First-principles data

Within r²SCAN+rVV10, Rb4BeSb2 (R-3m) is found to have an electron effective mass mn* (density of states) of 0.28 m₀, an effective density of states at the conduction band edge at room temperature of 3.8e+18 per cm³, a CB1–CB2 separation of 1.23 eV, a hole effective mass mh* of 3.3 m₀, a hole density-of-states effective mass of 8.3 m₀ and an effective density of states in the valence band at room temperature of 6e+20 per cm³.
NpTa4O12 (I4/mmm, no. 139) was studied in DFT (r2SCAN), where its electron effective mass mn* (density of states) equals 14 m₀, its effective density of states at the conduction band edge at room temperature equals 1.4e+21 per cm³, its energy offset of the next same-spin conduction band equals 0.00 eV, its energy of the opposite-spin conduction band minimum above the CBM equals 0.46 eV, its hole effective mass mh* equals 37 m₀ and its hole density-of-states effective mass equals 20 m₀.
Sr3LuIrO6 (R-3c, no. 167) was studied in DFT (r2SCAN), where its electron effective mass mn* (density of states) equals 0.71 m₀, its effective density of states at the conduction band edge at room temperature equals 1.5e+19 per cm³, its CB1–CB2 separation equals 0.06 eV, its hole effective mass mh* equals 2.1 m₀, its hole density-of-states effective mass equals 2.6 m₀ and its effective density of states in the valence band at room temperature equals 1e+20 per cm³.
Zn2Sn2As3P (C2, no. 5) was studied in r²SCAN+rVV10, where its electron effective mass mn* (density of states) equals 0.048 m₀, its effective density of states at the conduction band edge at room temperature equals 2.6e+17 per cm³, its CB1–CB2 separation equals 0.76 eV, its hole effective mass mh* equals 0.36 m₀, its hole density-of-states effective mass equals 0.71 m₀ and its effective density of states in the valence band at room temperature equals 1.5e+19 per cm³.
VMoO5 (Cm, no. 8) was studied in r²SCAN+U+rVV10, where its electron effective mass mn* (density of states) equals 6.6 m₀, its effective density of states at the conduction band edge at room temperature equals 4.2e+20 per cm³, its energy offset of the next same-spin conduction band equals 0.28 eV, its energy of the opposite-spin conduction band minimum above the CBM equals 0.30 eV, its hole effective mass mh* equals 2.8 m₀ and its hole density-of-states effective mass equals 4.0 m₀.
V6O7F5 (P1, no. 1) was studied in r²SCAN+U, where its electron effective mass mn* (density of states) equals 3.7 m₀, its effective density of states at the conduction band edge at room temperature equals 1.8e+20 per cm³, its energy offset of the next same-spin conduction band equals 0.12 eV, its energy of the opposite-spin conduction band minimum above the CBM equals 1.33 eV, its hole effective mass mh* equals 3.8 m₀ and its hole density-of-states effective mass equals 3.8 m₀.
Within DFT (r2SCAN), Cs3RbCd2H8 (P-3m1) is found to have an electron effective mass mn* (density of states) of 1.4 m₀, an effective density of states at the conduction band edge at room temperature of 4.2e+19 per cm³, a CB1–CB2 separation of 0.20 eV, a hole effective mass mh* of 1.5 m₀, a hole density-of-states effective mass of 1.8 m₀ and an effective density of states in the valence band at room temperature of 5.9e+19 per cm³.
Within r²SCAN+U, Li3Cr2(CO3)2(PO4)2 (P1) is found to have an electron effective mass mn* (density of states) of 5.1 m₀, an effective density of states at the conduction band edge at room temperature of 2.9e+20 per cm³, an energy offset of the next same-spin conduction band of 2.69 eV, an energy of the opposite-spin conduction band minimum above the CBM of 2.91 eV, a hole effective mass mh* of 12 m₀ and a hole density-of-states effective mass of 7.1 m₀.